First-principles data

Within r2SCAN, ZnCa (Pm-3m, cubic) is found to have a mean density of states in a window of roughly ±0.4 eV centred on EF of 0.628 states/eV per atom and a largest normal-mode wavenumber at the simulation cell's Brillouin-zone center of 179.6 cm-1.

Within TM, Al2AsSb (P3m1, trigonal) (under biaxial strain of +1% in the (0001) plane) is found to have a V/N of 26.1 Å³ per atom.